Computed values

the study of a defect (r2SCAN, against HSE06's band edges) predicts that interstitial S in Y2MoO6 in C2/c has a formation energy of the defect with the Fermi level at mid-gap, under growth conditions that favour it of 2.47 eV and an energy to form the interstitial from its elemental reservoir at a mid-gap Fermi level of 2.27 eV.
r²SCAN predicts that the (010) surface of MgSe2O5 in Pbcn has an E_surf of 0.57 J/m^2.
r²SCAN gives Ta3Gd12PO28 in C2/m a G-modulus of 81 GPa and an E of 205 GPa.
r2SCAN+rVV10, against HSE06's band edges gives the As_S defect in alpha-germanium(II) sulfide an acceptor ionization energy ΔEA from the valence band edge of 0.07 eV and a min(ET − EV, EC − ET) for the deepest defect level of 0.07 eV.
r²SCAN predicts that the (311) surface of Y3Pt5Cu2 in P4/mbm has a work function of 3.82 eV.
r2SCAN+rVV10 predicts that a (111)-oriented surface of Y3Fe2Ru4 intermetallic in P-1 has an E_surf of 2.21 J/m^2.
r²SCAN gives a (010)-oriented surface of ZnMoO4 (zinc molybdenum oxide) in P2/c an energy of adsorption of H2O at a metal or metalloid ion site of -0.75 eV, an energy of adsorption of CO at a metal or metalloid ion site of -0.28 eV and an adsorption energy difference (CO minus H2O) at a metal or metalloid cation site of 0.47 eV.
r²SCAN gives a (112)-oriented surface of Zr2Zn3Ga3 intermetallic in Pmmm a work function of 4.26 eV.
r2SCAN+rVV10 predicts that K3GaSe3 in P21/c has a formation enthalpy of -1.27 eV per atom.
r²SCAN predicts that the CsCl-type ZnTi(221) surface has a work function of 3.91 eV.
RPBE predicts that the ZrGeSb(001) surface in P4/nmm (remark: on (001), O next to Zr, H to Sb) has a DFT-RPBE H2O dissociation barrier starting from the gas-phase molecule of 1.17 eV, a DFT-RPBE transition state energy for dissociative chemisorption of H2O of 1.17 eV and an E_ads(dissociated H2O, adjacent fragments, RPBE) of 0.64 eV.
r²SCAN gives Hf3FeGe3 in C2/m a formation enthalpy of -0.60 eV per atom.